At the r²SCAN level, tetragonal TaNb₂Zn [P4/mmm] shows an imaginary part of the dielectric constant due to interband transitions at 3 eV of 19 and an imaginary part of the dielectric constant due to interband transitions at 5 eV of 12.

According to r²SCAN, Y2ScPtGa3Ge2 [Amm2] has an imaginary part of the dielectric constant due to interband transitions at 0.5 eV of 39, an imaginary part of the dielectric constant due to interband transitions at 0.75 eV of 21, an imaginary part of the dielectric constant due to interband transitions at 1 eV of 15, an imaginary part of the dielectric constant due to interband transitions at 1.25 eV of 24, an imaginary part of the dielectric constant due to interband transitions at 1.5 eV of 25 and an imaginary part of the dielectric constant due to interband transitions at 2 eV of 21.